DFT results

r2SCAN+U predicts that cubic MgIn₂VF₆ (Fm3̄m, no. 225) has a rms displacement along one axis at 0 K (Mg) of 0.051 Å, a rms displacement along one axis at 0 K (In) of 0.054 Å, a rms displacement along one axis at 0 K (V) of 0.042 Å and a rms displacement along one axis at 0 K (F) of 0.072 Å.

r²SCAN gives Ca2WN3 (P-1) a rms displacement along one axis at 0 K (Ca) of 0.050 Å, a rms displacement along one axis at 0 K (W) of 0.029 Å and a rms displacement along one axis at 0 K (N) of 0.062 Å.